Simulation summary

When Pd6CdGa (P-6m2) is calculated with r2SCAN, the density of states within about 0.4 eV of the Fermi energy is 0.846 states/eV per atom and the maximum zone-centre vibrational frequency of the computational cell is 213.9 1/cm. We ran PBEsol on CaMg8 (I4/mmm) and found that its density of states within about 0.4 eV of the Fermi energy is 0.490 states/eV per atom. We ran PBEsol+DMFT on TiAlN (I-4m2, #119) and found that its largest long-lived d-shell local moment in the paramagnetic state is 0.214 μ_B and its instantaneous d-shell moment (maximum over sites) is 1.552 μ_B. When the (100) surface of V3W2Mo3 (Immm, #71) (film thickness 6.1 Å) is calculated with AM05 (remark: doubtful: it includes the strain energy of another functional's geometry), the γ_surf is 3.8 J/m². When lanthanum-site hafnium (13-fold site) in La3Zn2 (I4/mmm, #139) (substitution level 1/15) is calculated with HSE12s, the density of states within about 0.4 eV of the Fermi energy is 0.782 states/eV per atom. When Si substituting for As in Cs2Sr2PAs (P4mm) (25% Si) is calculated with optB86b-vdW, the total spin magnetic moment of the cell is 1 μ_B. When a neutral zinc vacancy (site 1 of 2) in PdZn3 (I4/mmm, #139) (cell size N_atoms = 36) is calculated with r2SCAN, the avg. 1NN radial relaxation around the defect (+ outward, − inward) is -0.036 Å and the largest displacement of a host atom is 0.081 Å. When Zr4Pt2NiPd (Pm, #6) is calculated with PBEsol, the K_0 is 165 GPa. When the (001) surface of Ir2Rh (I4_1/amd, #141) (film thickness 22.9 Å) is calculated with optB86b-vdW, the electron work function is 5.5 eV. We ran LDA on a thin (100)-oriented layer of KLiS (thickness: approx. 13 Å) and found that its computed band gap E_g is 2.6 eV. When titanium-site bismuth in Ti2NAs (P6_3/mmc, #194) (substitution level 1/16) is calculated with r2SCAN, the a is 3.234 Å, the cell length c is 11.84 Å, the average distance from the dopant site to its 3 nearest neighbors is 2.555 Å and the volumetric strain based on volume per atom is 4.480 %. When neutral antisite gallium on the antimony sublattice (site 4 of 6) in InGaAl4Sb6 (Pm, #6) (cell size N_atoms = 48) is calculated with WC, the computed largest energy gap near the Fermi level is 0.434 eV and the computed E_gap (HOMO-LUMO) is 0.000 eV.